Calculations on WSi2 (Immm) (on the lattice of TiSi2) with SevenNet-l3i5 (machine-learned potential) yield a lowest zone-center optical phonon frequency (negative if imaginary) of 188.6 1/cm.
Calculations on tetragonal ordered Hg0.25Zn0.75S (P-4m2, #115) ((001) in-plane biaxial strain of -2.4%) with PBEsol yield a lowest zone-center optical phonon frequency (negative if imaginary) of 28.94 1/cm.
Calculations on tetragonal Ca2SrPBi (P4/mmm, #123) with LDA yield a lowest zone-center optical phonon frequency (negative if imaginary) of 50.81 1/cm.
Calculations on cubic Ni3Pt intermetallic (Pm-3m, #221) (lattice parameters set to Ni3Fe values) with PET-OMat-S (machine-learned potential) yield a lowest zone-center optical phonon frequency (negative if imaginary) of 184.3 1/cm.